Calculated properties

| Crystal | Space group | Case | Functional | Remark | Calculated band gap [eV] |
|---|---|---|---|---|---|
| ordered Mg0.6Cd0.2Hg0.2Se0.2Te0.8 | Cm | - | evGW0@r2SCAN | - | 2.40 |
| Be2Zn3S3Te2 | R3m | +1.8% shear deformation between [0001] and [1-100] | HSE06 hybrid DFT | - | 1.49 |
| Ca2PbBiO6 | R3 | - | HSE06 hybrid DFT | - | 0.00 |
| ordered In0.4Ga0.6As0.8Sb0.2 | I-4m2 | -1% [100] uniaxial strain | r2SCAN meta-GGA | doubtful: the gap is so narrow that the bands may be crossed or inverted | 0.05 |
| Cu3AuZn | C2/c | - | r2SCAN+SOC | - | 0.00 |
| CsNa2Cl3 | P-3m1 | - | r2SCAN meta-GGA | - | 5.22 |
| ordered VS0.5Se1.5 | Pmn2_1 | - | HSE06 hybrid DFT | - | 0.00 |
| WRhNi2 | I4/mmm | ε_biax = -1.5% in the (100) plane | r2SCAN+rVV10 | - | 0.00 |
| HfAuMn | I4mm | - | DFT (PBEsol) | not the ground state | 0.00 |
| TiCo4Pt | F-43m | - | vdW-DF-C09 | - | 0.00 |
| Ag4CuAuV2Te8 | I-4m2 | - | r2SCAN meta-GGA | - | 0.63 |
| gamma-MnS | P63mc | spins up-up-down-down | HSE12s | - | 3.09 |